First-principles data

DFT-r2SCAN run on Ni8Pd3As4 (Fm-3m), interstitial Ga (remark: with the framework broken) finished: E_b of one added Ga atom = -2.27 eV
DFT-r2SCAN run on Hf5ZrC4 (C2/m, no. 12), Ga at an interstitial site finished: E_b of one added Ga atom = -1.12 eV, ΔV_rel(Ga_i) = 17.5 Å3, difference in total cell magnetic moment (with minus without one interstitial Ga atom) = 0.00 Bohr magnetons
DFT-r2SCAN run on Mg3MoO6 (R3, no. 146), Ga at an interstitial site finished: E_b of one added Ga atom = -0.90 eV, ΔV_rel(Ga_i) = 12.0 Å3, difference in total cell magnetic moment (with minus without one interstitial Ga atom) = 3 Bohr magnetons
DFT-r2SCAN run on beta-trisilicon tetranitride, Ga at an interstitial site finished: E_b of one added Ga atom = -5.20 eV, ΔV_rel(Ga_i) = 5.1 Å3, difference in total cell magnetic moment (with minus without one interstitial Ga atom) = 1 Bohr magnetons
DFT-r2SCAN run on ZnZr8N4 (I4/m, no. 87), Ga at an interstitial site (remark: with one Zn atom pushed out of its site, for that concentration alone, with the framework broken) finished: E_b of one added Ga atom = -0.16 eV
DFT-r2SCAN run on Ba4AlSi3 (Pmm2, no. 25), Ga at an interstitial site (remark: with one Si atom pushed out of its site, with the framework broken) finished: E_b of one added Ga atom = -0.41 eV
DFT-r2SCAN run on Ti2InN MAX phase, Ga at an interstitial site finished: E_b of one added Ga atom = -4.55 eV, ΔV_rel(Ga_i) = 24.3 Å3, difference in total cell magnetic moment (with minus without one interstitial Ga atom) = 0.00 Bohr magnetons
DFT-r2SCAN run on Ti2Ge3Si (C2221), interstitial Ga (remark: with the framework broken) finished: E_b of one added Ga atom = -3.04 eV